Calculated properties

* MgO (magnesium oxide) in #225, vacant magnesium site paired with a titanium-on-magnesium substitution, charge +2, spin 1, about C2v symmetry, nucleus: Mg with 6 O at 2.00 to 2.24 Å, 2.24 Å from the atom with the most spin, mean of 2 alike: HSE (remark: HSE06, which gave the structure, may spread the hole too far) ²⁵Mg quadrupolar coupling constant C$_{Q}$ 5.59 MHz, electric field gradient asymmetry parameter 0.09, atomic spin population (Voronoi partitioning) 0.007 electrons, atomic s spin population ρ$_{s}$ (PAW sphere) -0.002 electrons, p contribution to the site's PAW-sphere spin magnetisation 0.001 electrons, atomic d spin population ρ$_{d}$ (PAW sphere) 0.002 electrons
* 4H-SiC(0001), with one OH on each top Si atom, ordered monolayer of the aminosilane C8H21NSi (O-H* + R-SiMe2(NMe2) → O-SiMe2R* + HNMe2, R = butyl), 2.44 molecules per nm², 1 per cell: BEEF-vdW on rev-vdW-DF2 geometries (remark: not checked against measurements; on the hexagonally stacked one of this polytype's two terraces) average reaction energy per adsorbate (uncoated surface and gas as reference, negative = favourable) -0.08 eV
* non-crystalline In-Ga oxide of metal composition In:Ga = 1:5, Ga atom (bonded to 4 O; to 5 O without the defect; 2.27 Å from the defect) at an O vacancy (charge +2; the missing O was bonded to 3 Ga; nearest metals Ga at 1.8 Å, Ga at 2.0 Å, Ga at 2.3 Å, Ga at 2.5 Å and Ga at 3.2 Å): r²SCAN (remark: such values missed their lab check; a learned potential made the glass; includes a lasting rearrangement of the glass) nuclear quadrupole coupling constant C_Q of ⁷¹Ga 12.2 MHz, quadrupolar asymmetry parameter η$_{Q}$ 0.42
* gaseous Sb(OH)(OiPr)2, name: hydroxodiisopropoxoantimony: ωB97X-D3(BJ) zero-point energy 5.741 eV
* bixbyite-structure Y$_{2}$O$_{3}$(111) slab, originally clean, partially S-exchanged (9.3 O per nm² replaced), reaction O(surface) + H2S(g) → S(surface) + H2O(g), periodic surface cell, 1.94 nm² in area: (RPA+rSE)@PBEsol//r2SCAN+rVV10 (remark: not checked against measurements; a rebuilt layer, which a real surface needn't reach; rSE may overbind here) mean reaction energy between zero coverage and this coverage 0.38 eV
* shorted metal-ferroelectric-metal structure of Pca2_1 Hf$_{0.5}$Zr$_{0.5}$O$_{2}$(001) with Ti-terminated TiN(111) as top and bottom electrodes, 8 cation planes thick, ordered alloy, rock-salt TiN strained to fit the film, abrupt single-domain model, polarization counted from cubic fluorite, with Ru in place of the metal of the electrode's first plane at its top interface, polarized away from the top interface, at the interface that the polarization points toward: r2SCAN+rVV10 (remark: not checked against measurements; the film became distorted at an interface; the film reconstructed here) film–electrode spacing, measured from the outermost cations to the first electrode plane 2.65 Å, interface-plane rumpling on the electrode side 0.21 Å, Bader charge summed over the near half of the electrode, per interface area 5.24 e/nm², mean QTAIM charge of the outermost O atoms in the film -1.41 e, greatest out-of-plane protrusion of the film's O atoms past its interfacial cation layer 1.56 Å
* amorphous In-Zn oxide (In:Zn = 1:1), O atom (bonded to 4 In; 3.98 Å from the defect) at an O vacancy holding two H (charge +2; as one H on metal and a hydroxyl; the missing O was bonded to 2 In and 2 Zn; nearest metals Zn at 1.9 Å, In at 2.1 Å, Zn at 2.6 Å, In at 3.0 Å and In at 3.6 Å): HSE06 on r2SCAN geometries (remark: such values missed their lab check; a learned potential made the glass; the sign means little, as η is near 1) C_Q (e²qQ/h) of ¹⁷O -1.52 MHz
* bare ZnO(10$\bar{1}$0) in the wurtzite structure, ordered monolayer of the alcohol C18H38O (R-OH → RO* + H*, R = octadecyl, H* on a surface anion), coverage 3.98 molecules nm⁻², 2 per surface cell: rev-vdW-DF2 (remark: this kind of calculation missed its lab check; such changes were mostly too negative; protons moved, so the layer isn't quite the equation's product) surface-dipole contribution to the work function change on coating (vacuum-level step, no band bending) -0.91 eV